B1 CaO with 1 substitutional Sr on the Ca sublattice per 16-formula-unit supercell, relaxed to zero stress in Im-3m, pseudocubic axes chosen a ≤ b ≤ c / PBEsol on r2SCAN+rVV10 geometries (remark: not checked against measurements) / a-axis Born effective charge averaged over the Ca atoms 2.36 e / mean Ca BEC along b 2.36 e / avg. Ca Born effective charge (BEC, cc component) 2.36 e / a-axis Born effective charge averaged over the Sr atoms 2.49 e / mean Sr BEC along b 2.49 e / avg. Sr Born effective charge (BEC, cc component) 2.49 e